Computed values

r2SCAN gives an O atom (bonded to 2 In and 1 Ga; 2.87 Å from the defect) at interstitial H (charge +1; as a hydroxyl; nearest metals Ga at 2.3 Å, Zn at 2.4 Å, Ga at 2.8 Å, In at 3.1 Å and Zn at 3.2 Å) in amorphous In-Ga-Zn-O (In:Ga:Zn = 4:2:3) (remark: not checked against measurements; a learned potential made the glass; without the cell's charged background, about 0.2 eV higher per unit of positive charge; with the core hole its sign may differ) an O 1s BE shift (initial state only) vs. mean O BE of the defect-free film of 0.13 eV and an initial-state O 1s core-level shift (CLS) from the same atom's binding energy in the pristine structure of -0.05 eV.
r2SCAN gives an O atom (bonded to 4 In; 3.75 Å from the defect) at an O vacancy (charge +2; the missing O was bonded to 4 In; nearest metals In at 2.2 Å, In at 2.5 Å, In at 2.6 Å, In at 2.6 Å and In at 3.7 Å) in amorphous In-Ga-Zn-O (In:Ga:Zn = 10:1:1) (remark: not checked against measurements; a learned potential made the glass; without the cell's charged background, about 0.2 eV higher per unit of positive charge; with the core hole its sign may differ) an O 1s BE shift (initial state only) vs. mean O BE of the defect-free film of 0.21 eV and an initial-state O 1s core-level shift (CLS) from the same atom's binding energy in the pristine structure of 0.08 eV.
r2SCAN predicts that an O atom (bonded to 4 In; 3.60 Å from the defect) at interstitial H (charge +1; as a hydroxyl; nearest metals Zn at 2.5 Å, In at 2.5 Å, In at 2.6 Å, Ga at 2.7 Å and In at 3.1 Å) in amorphous In-Ga-Zn-O (In:Ga:Zn = 2:1:1) (remark: not checked against measurements; a learned potential made the glass; without the cell's charged background, about 0.2 eV higher per unit of positive charge; with the core hole its sign may differ) has an O 1s BE shift (initial state only) vs. mean O BE of the defect-free film of -0.20 eV and an initial-state O 1s core-level shift (CLS) from the same atom's binding energy in the pristine structure of -0.24 eV.
r2SCAN predicts that an O atom (bonded to 3 Ga; 3.94 Å from the defect) at interstitial H (charge +1; as a hydroxyl; nearest metals Ga at 2.4 Å, Ga at 2.6 Å, Zn at 2.7 Å, Zn at 2.9 Å and In at 3.2 Å) in a-InGaZnO4 (low density, 4.75 g/cc) (remark: not checked against measurements; a learned potential made the glass; without the cell's charged background, about 0.2 eV higher per unit of positive charge; with the core hole its sign may differ) has an O 1s BE shift (initial state only) vs. mean O BE of the defect-free film of 0.34 eV and an initial-state O 1s core-level shift (CLS) from the same atom's binding energy in the pristine structure of 0.18 eV.
r2SCAN gives an O atom (bonded to 2 Ga and 1 Zn; 2.69 Å from the defect) at interstitial H (charge -1; as H on metal; nearest metals In at 1.8 Å, Ga at 2.0 Å, Ga at 2.6 Å, Zn at 2.8 Å and In at 3.4 Å) in amorphous In-Ga-Zn-O (In:Ga:Zn = 5:1:3) (remark: not checked against measurements; a learned potential made the glass; usually not the lowest form at this charge; without the cell's charged background, about 0.2 eV higher per unit of positive charge; with the core hole its sign may differ) an O 1s BE shift (initial state only) vs. mean O BE of the defect-free film of -0.23 eV and an initial-state O 1s core-level shift (CLS) from the same atom's binding energy in the pristine structure of -0.12 eV.
r2SCAN predicts that an O atom (bonded to 3 In; 3.22 Å from the defect) at interstitial H (charge +1; as a hydroxyl; nearest metals In at 2.5 Å, In at 2.6 Å, In at 2.9 Å, In at 3.1 Å and In at 3.3 Å) in am-In2O3 (remark: not checked against measurements; a learned potential made the glass; the structure isn't a minimum in HSE06; without the cell's charged background, about 0.2 eV higher per unit of positive charge; with the core hole its sign may differ) has an O 1s BE shift (initial state only) vs. mean O BE of the defect-free film of -0.13 eV and an initial-state O 1s core-level shift (CLS) from the same atom's binding energy in the pristine structure of 0.19 eV.
r2SCAN gives an O atom (bonded to 3 Ga; 3.49 Å from the defect) at interstitial H (charge -1; as a hydroxyl; nearest metals Ga at 2.2 Å, Ga at 2.7 Å, Ga at 3.0 Å, Ga at 3.2 Å and Ga at 3.3 Å) in am-Ga2O3 (remark: not checked against measurements; a learned potential made the glass; metals trap two of the electrons, and in HSE06 such forms are almost never as stable as charge +1; includes a lasting rearrangement of the glass; without the cell's charged background, about 0.2 eV higher per unit of positive charge; with the core hole its sign may differ) an O 1s BE shift (initial state only) vs. mean O BE of the defect-free film of 0.28 eV and an initial-state O 1s core-level shift (CLS) from the same atom's binding energy in the pristine structure of 0.18 eV.
r2SCAN gives an O atom (neighbours Ga at 1.87 Å (which has 4 O), In at 2.15 Å (6 O), In at 2.19 Å (5 O), In at 2.62 Å (5 O); 2.85 Å from the defect) at interstitial H (charge -1; as H on metal; nearest metals In at 1.7 Å, Ga at 2.6 Å, Zn at 2.7 Å, Ga at 2.8 Å and Zn at 3.1 Å) in amorphous In-Ga-Zn-O (In:Ga:Zn = 2:1:3) (remark: not checked against measurements; a learned potential made the glass; usually not the lowest form at this charge; includes a lasting rearrangement of the glass; without the cell's charged background, about 0.2 eV higher per unit of positive charge; with the core hole its sign may differ) an O 1s BE shift (initial state only) vs. mean O BE of the defect-free film of 0.37 eV and an initial-state O 1s core-level shift (CLS) from the same atom's binding energy in the pristine structure of 0.32 eV.